DFT results

Experiment gives unstrained AlAs (F-43m) a smallest direct gap of 3.13 eV (Gamma-Gamma). Calculations on B3 aluminium arsenide (under biaxial strain of +1.6% in the (110) plane) with DFT (PBE) yield a computed Eg^dir of 1.445 eV.